First-principles data

compound; system; functional; remark; E_init relative to the isolated neutral site and a free H atom [eV]
an O vacancy near the interface of GeO2 on Ge(001); 5.1 Å into the amorphous GeO2 from interface 2, total charge 0, reaction: Ge-Ge + a free H atom → Ge• + H-Ge, or a bridge of H; r2SCAN meta-GGA; "one path at one site in one model; the start was held apart, and is no minimum; may include a change elsewhere in the stack; not checked against measurements"; -0.12
O vacancy near the interface of SiO2 on polar GaN surfaces; 6.1 Å into the amorphous SiO2 from interface 1, the Ga face, (0001), of GaN against SiO2, total charge 0, reaction: Si-Si + a free H atom → Si• + H-Si, or a bridge of H; LC-ωPBE; "one path at one site in one model; the start is hardly a minimum; not checked against measurements"; 0.06